Computed values

With PET-OMat-S (machine-learned potential), we obtain for monoclinic Pb5Se6Zn [C2/m] a lowest optical phonon at the zone centre (negative if imaginary) of -72.83 cm⁻¹. With DFT-PBEsol, we obtain for tetragonal perovskite strontium tin oxide (-1.2% uniaxial strain along [110]) an onset of strong absorption (10 per μm) of 3.387 eV, a reflectance at 589 nm of 15.05 %, a refractive index at 589 nm of 2.268, an extinction coefficient at 589 nm of 0.005, a refractive index at 193 nm of 2.488 and an extinction coefficient at 193 nm of 0.750. Calculations on trigonal MoS3Se5W3 [P3m1] with r2SCAN+D3(BJ) yield a density of 8.073 g/cm³, a mean distance to the nearest neighbour of 2.479 Å, a lattice constant a of 3.250 Å, a lattice constant c of 25.60 Å and a mean distance from the Mo site to its 6 nearest neighbours of 2.420 Å. With PBEsol+SOC, we obtain for tetragonal Ga3HfPt4Sr2 [P-4m2] a density of states within about 0.2 eV of the Fermi level of 0.510 states/eV per atom. Calculations on trigonal CsFeH6RbZn [P3m1] with DFT-PBEsol (remark: without LO-TO splitting) yield a top optical phonon of 1698 cm-1. With PET-OMat-S (machine-learned potential), we obtain for monoclinic In2La2MgZn [C2/m] a volume of 27.8 Å³/atom. With PET-OMat-S (machine-learned potential), we obtain for orthorhombic Ni7Pt [Cmmm] (+0.8% biaxial strain in the (001) plane) a volume of 11.5 Å³/atom. With MVS, we obtain for orthorhombic AlGa2N4Sc [Pmm2] an onset of strong absorption (10 per μm) of 4.238 eV, a reflectance at 589 nm of 16.31 %, a refractive index at 589 nm of 2.355, an extinction coefficient at 589 nm of 0.000, a refractive index at 193 nm of 2.770 and an extinction coefficient at 193 nm of 1.654. With v2-sregTM, we obtain for monoclinic PdTe5 [C2/m] (-1% biaxial strain in the (001) plane) a density of states within about 0.2 eV of the Fermi level of 0.171 states/eV per atom. With DFT (LDA), we obtain for monoclinic HgPbSeTe [P2/m] (remark: doubtful: it includes the strain energy of another functional's geometry) an energy of formation of -0.20 eV/atom. Calculations on tetragonal CrO10Si4Zn [P4/ncc] with DFT-PBEsol yield a density of 3.368 g/cm³, a mean distance to the nearest neighbour of 1.672 Å, a lattice constant a of 7.208 Å, a lattice constant c of 14.79 Å and a mean distance from the Zn site to its 4 nearest neighbours of 2.085 Å. With AM05+SOC, we obtain for tetragonal GaMnNb [I4mm] (remark: doubtful) a net moment of 0.03 μB/atom. Calculations on FePSe [Immm] with DFT-PBEsol yield a net moment of 0.21 μB/atom. Calculations on monoclinic Cd2Se3TeZn2 [C2] with Stillinger-Weber (force field) yield a volume of 26.6 Å³/atom. Calculations on monoclinic lithium vanadium disulfide [C2/m] with DFT-PBEsol yield a net moment of 0.00 μB/atom. With hybrid DFT (HSE06), we obtain for tetragonal AlCu2GaS4 [I-4] (remark: doubtful: it includes the strain energy of another functional's geometry) an energy of formation of -0.84 eV/atom. With B3PW91, we obtain for rhombohedral CdPb3Se2Te2 [R-3m] (+0.75% biaxial strain in the (11-20) plane) a computed smallest direct gap of 1.607 eV. With hybrid DFT (HSE06), we obtain for cubic CaGeNaTl [F-43m] (remark: doubtful: the gap is so narrow that the bands may be crossed or inverted) a computed smallest direct gap of 0.165 eV. With DFT-PBEsol, we obtain for tetragonal MoO2PSr [P4/mmm] (at 12 GPa) a volume of 14.3 Å³/atom. Calculations on Ga2AlPAs2 [P3m1] with DFT (r2SCAN) yield a hole mass (harmonic mean over directions) of 0.201 m_e. With optB88-vdW, we obtain for HfZrS2Se2 [C2/m] an energy of formation of -1.70 eV/atom. Calculations on B7PAs2Sb4 [R3m] with PET-OMAD-S (machine-learned potential) yield a volume of 15.7 Å³/atom. Calculations on TaCoNi2 [I4/mmm] with EAM (force field) yield a shear modulus (Hill average) of 80.13 GPa, a Young's modulus (Hill average) of 214.1 GPa, an energy relative to the Amm2 structure of 17.26 meV/atom and a Poisson's ratio (Hill average) of 0.336. With hybrid DFT (HSE06), we obtain for rhombohedral ordered Cd0.75Hg0.25Te [R3m] a volume of 35.3 Å³/atom.